Formula, Space group, Case, Theory, Remark, Result
pristine (-111) facet of m-HfO2, -, "N atom (in C6H4N3; bonded to C and N, and to Hf of the surface) of reacted benzotriazole (split into C6H4N3 (on Hf) and H (on O)), adsorbed at an areal density of 0.76/nm²", r2SCAN on r2SCAN+rVV10 geometries, other products may be lower, atoms-in-molecules (AIM) charge on N in the ground state -0.89 e; q_Bader(N) with the core hole (hole charge included) -0.88 e; adsorbate's uptake of Bader electrons in response to core ionisation (overstates the charge transfer) 0.20
wurtzite AlN, -, "Ga–Mg defect pair (Ga_Al–Mg_Al), defect charge of -1", r²SCAN, -, Bader charge of one N atom 1.2 Å from the defect center -2.17 e; Bader charge of one N atom 2.1 Å from the defect center -2.22 e; mean Bader charge on 2 N atoms at 2.6 Å from the defect centre -2.39 e; mean Bader charge on 4 Al atoms at 2.7 Å from the defect centre 2.41 e; mean Bader charge on 2 N atoms at 3.1 Å from the defect centre -2.22 e; Bader charge of one N atom 3.4 Å from the defect center -2.39 e
MoP, P-6m2, "N trapped at a vacancy of Mo, N next to 3 P and 1 Mo", r²SCAN, -, net Bader charge of nitrogen -1.87 e; nitrogen atomic volume V from Bader partitioning 11.2 Å³
hydroxylated m-ZrO2(-111) slab with 4.5 bridge-bonded OH per nm² of surface, -, "N atom (bonded to 3 Si, and to Zr of the surface) of intact adsorbed trisilylamine, adsorbed at an areal density of 0.75/nm²", r2SCAN on r2SCAN+rVV10 geometries, -, atoms-in-molecules (AIM) charge on N in the ground state -2.26 e; q_Bader(N) with the core hole (hole charge included) -1.72 e; adsorbate's uptake of Bader electrons in response to core ionisation (overstates the charge transfer) 0.22
"bare Si0.5Ge0.5(100), with buckled dimers (p(2×2))", -, "N atom (bonded to 2 H and C, and to Si of the surface) of intact adsorbed aniline, coverage 0.82 per nm²", r2SCAN on r2SCAN+rVV10 geometries, one random arrangement of the alloy, atoms-in-molecules (AIM) charge on N in the ground state -1.41 e; q_Bader(N) with the core hole (hole charge included) -1.37 e; adsorbate's uptake of Bader electrons in response to core ionisation (overstates the charge transfer) 0.23
Cu(111) (clean surface), -, "N atom (bonded to 3 C and Al) of intact adsorbed AlH3(NMe3), adsorbed at an areal density of 1.14/nm²", r2SCAN on r2SCAN+rVV10 geometries, "at best metastable, as a reacted form is lower; the hole is probably overscreened in this small cell", q_Bader(N) with the core hole (hole charge included) -1.20 e; adsorbate's uptake of Bader electrons in response to core ionisation (overstates the charge transfer) 0.56
NbC, Fm-3m, "N in an interstitial position (N_i), most favorable position, N 1-fold coordinated by C", r²SCAN, -, net Bader charge of nitrogen -1.52 e; nitrogen atomic volume V from Bader partitioning 8.3 Å³
clean NiSi(010) surface (indexed in Pnma with b as the shortest axis), -, "N atom (bonded to 2 C and Hf) of intact adsorbed Hf(NEtMe)4, adsorbed at an areal density of 0.44/nm²", r2SCAN on r2SCAN+rVV10 geometries, "the thin slab distorts; the surface is metastable, as it has a lower form", atoms-in-molecules (AIM) charge on N in the ground state -1.26 e
hydroxylated cubic bixbyite In2O3(111) (3.4 bridging OH/nm²), -, "N atom (in C8H24N4Ta; bonded to 2 C and Ta, and to In of the surface) of the adsorbed product of the step O-H* + Ta(NMe2)5 → O-Ta(NMe2)4* + HNMe2, adsorbed at an areal density of 0.56/nm²", r2SCAN on r2SCAN+rVV10 geometries, the product may have lower forms, atoms-in-molecules (AIM) charge on N in the ground state -1.24 e; q_Bader(N) with the core hole (hole charge included) -1.19 e; adsorbate's uptake of Bader electrons in response to core ionisation (overstates the charge transfer) 0.24
"bare, unpassivated (10-10) GaN", -, "N atom (in NH2; bonded to 2 H, and to 2 Ga of the surface) of the adsorbed product of the step NH3 → NH2* + H* (NH3 dissociates at a bond to H), adsorbed at an areal density of 1.01/nm²", r2SCAN on r2SCAN+rVV10 geometries, the product may have lower forms, atoms-in-molecules (AIM) charge on N in the ground state -1.35 e; q_Bader(N) with the core hole (hole charge included) -1.30 e; adsorbate's uptake of Bader electrons in response to core ionisation (overstates the charge transfer) 0.40